Computed values

Formula; Symmetry; Functional; Remark; Result
Cd6S5Se; Pmm2; DFT (r2SCAN); -; formation energy per atom -0.81 eV/atom
SnZr2; I4/mmm; DFT (r2SCAN); without LO-TO splitting; ω_max(Γ) 204 cm^-1
BiH4MoSr4; Cmmm; DFT (r2SCAN); -; volume per atom 23.4 Å3/atom
EuMn2Sb2; P-3m1; hybrid DFT (HSE06); "not the ground state; doubtful"; volume per atom 29.1 Å3/atom